Calculated properties

We ran r2SCAN meta-GGA on B$_2$Pd$_5$ in C2/c and found that its K$_0$ is 198 GPa.
We ran r2SCAN+rVV10 on SrSI in C2/m and found that its K$_0$ is 18 GPa.
When PdTl in P6$_3$/mmc is calculated with r2SCAN meta-GGA, the K$_0$ is 86 GPa.
When CaPb$_3$Te$_4$ in R$\bar{3}$m is calculated with r2SCAN+rVV10, the K$_0$ is 44 GPa.